Calculated properties

[r2SCAN meta-GGA] Sr,W co-doped antipolar orthorhombic Pbca ZrO2 with 3.12% Sr and 3.12% W on the cation sites, stress-free, one quasi-random Zr30SrWO64 cell (remark: not checked against measurements): computed bandgap energy (counting any defect levels) = 2.86 eV
[HSE06 on r²SCAN geometries] F-43m BAs with [Be_B] = 1.1×10²¹ cm⁻³ (3.12% of B sites), periodic array of neutral dopants, at the undoped r2SCAN lattice, no spin-orbit coupling (remark: this method missed its lab check): computed shift in band-gap energy when the undoped host is given as many holes, balanced by a uniform negative background charge = -0.014 eV, Drude effective mass of the pure host with as many valence-band holes on a homogeneous negative background = 0.350 m_0, unscreened plasma energy of the pristine host with as many holes and a uniform compensating background charge = 2.12 eV
[binary-encounter-Bethe (BEB) theory on G0W0 levels//ωB97X-D3(BJ)] gaseous HfCl(NH2), name: amidochlorohafnium (remark: not checked against measurements; the spin-orbit correction may lower a closed shell slightly too much): ionization rate constant Kiz for Maxwellian electrons at Te = 2 eV = 1.4e-15 m³/s, ionization rate constant Kiz for Maxwellian electrons at Te = 3 eV = 6.8e-15 m³/s, ionization rate constant Kiz for Maxwellian electrons at Te = 5 eV = 2.9e-14 m³/s, ionization rate constant Kiz for Maxwellian electrons at Te = 10 eV = 1.1e-13 m³/s
[r2SCAN meta-GGA] monoclinic HfO2 (P21/c), Sn on Hf's site next to interstitial Li, charge +1, atom: Sn with 7 O at 2.05 to 2.53 Å and 1 Li at 2.41 Å, part of the defect: Sn Bader charge q (ground state) = 2.52 e